DFT results

wurtzite AlN [P63mc], B on Al's site next to a vacancy of N, charge +1, Cs symmetry by PBEsol at r2SCAN's lattice => mean distance from B to 3 N neighbours (for the defect's B) 1.529 Å